First-principles data

r²SCAN gives ordered Cd0.25Hg0.25Zn0.5Te (Cm) (-1% uniaxial strain along [100]) a cell volume per atom of 31.6 Å^3/atom.
PBEsol gives K2CaSnS4 (P2/m) a cell volume per atom of 24.6 Å^3/atom.
rSCAN predicts that Li2YLuSeS3 (Pm) has a theoretical smallest direct gap of 2.267 eV.
r2SCAN+SOC gives Hg4SnSe5 (I4/mmm) a cell volume per atom of 24.1 Å^3/atom.
rev-vdW-DF2 gives δ-AuSn (P63/mmc) (-0.5% uniaxial strain along [0001]) (remark: without LO-TO splitting) a highest Γ-point phonon frequency of 157 cm⁻¹.
SOGGA11 predicts that IrAsTe (P213) has a ΔEf of -0.58 eV/atom.
N12 gives Mg2Zn3Al (R-3m) a cell volume per atom of 16.7 Å^3/atom.
PBEsol predicts that Rb2CaMgF6 (Fm-3m) (at 3 GPa) (remark: without LO-TO splitting) has a highest Γ-point phonon frequency of 506 cm⁻¹.
HISS gives Bi2O2Se (I4/mmm) (+3% biaxial strain in the (100) plane) a lowest zone-center optical phonon frequency (negative if imaginary) of -64.02 cm⁻¹.
HSE12 predicts that Sr2PbSnO6 (P21/c) has a theoretical smallest direct gap of 2.744 eV.
PBEsol predicts that V3MoRu2 (P4/mmm) has an electrical resistivity at 300 K of 48.7 uOhm cm.
N12 gives ordered LaCoSn0.5Si0.5 (P4mm) a net magnetization of 0.15 μB/atom.
PBEsol gives In2GaP3 (I-4m2) (at 4 GPa) a lowest zone-center optical phonon frequency (negative if imaginary) of 56.06 cm⁻¹, a lattice thermal conductivity (κxx + κyy + κzz)/3 at room temperature of 31.78 W/mK, a lattice contribution to the thermal conductivity normal to the c axis at room temperature of 35.29 W/mK and an average lattice thermal conductivity of the isotopically pure crystal at room temperature of 32.35 W/mK.
PET-OMat-S (machine-learned potential) gives La2Ru4ZnSi3 (P-4m2) a bulk modulus K of 139 GPa.
LAK predicts that BaAgO4 (P-1) (remark: doubtful: it includes the strain energy of another functional's geometry) has a ΔEf of -1.11 eV/atom.
rVV10+SOC predicts that Cu2CrBr6 (R-3) has a net magnetization of 0.44 μB/atom.